When LuRbOS(11-20) (R3m, #160) (7.4 Å film) is calculated with GGA-PBEsol, the calculated bandgap is 2.47 eV.
We ran GGA-PBE on wurtzite GaP(11-20) (P6_3mc, #186) (7.8 Å film) and found that its mean nearest-neighbour (NN) spacing is 2.343 Å, its geometric slab thickness excluding atomic radii is 6.187 Å and its minimum interatomic distance is 2.320 Å.
We ran GGA-PBEsol on orthorhombic MgGeN2(010) (Pna2_1, #33) (13.3 Å film) and found that its ionisation energy is 5.53 eV.
When neutral interstitial Ag in Ag2NaBr2I (P3m1, #156) (24-atom cell, from the pure elements) is calculated with PBE+D3(BJ) (remark: doubtful: it includes the strain energy of another functional's geometry), the E_form is 2.07 eV.